First-principles data

Compound & Symmetry & Functional & Result \\
\hline
Rb$_2$LiPuCl$_6$ & Fm-3m, cubic & r2SCAN+rVV10 shifted to the HSE06 gap & n$_∞$ 1.64; high-frequency dielectric constant 2.69; refractive index at 589 nm 1.66; constringence 55; direct-transition absorption onset at α = 1 × 10⁴ cm⁻¹ 4.32 eV; computed blueshift of the absorption onset from the bandgap 0.61 eV \\
NdPt$_3$ & Pm-3m, cubic & r2SCAN meta-GGA & absorptive part of the interband relative permittivity at 3 eV 18; absorptive part of the interband relative permittivity at 5 eV 13 \\
Gd$_2$RuB$_6$ & Pbam, orthorhombic & r2SCAN meta-GGA & boron 2p occupation number per atom 2.4; occupied B 2p band center relative to the Fermi level -4.16 eV \\
InGa$_6$Al & P4/mmm, tetragonal & r2SCAN meta-GGA & absorptive part of the interband relative permittivity at 3 eV 5.0; absorptive part of the interband relative permittivity at 5 eV 1.1 \\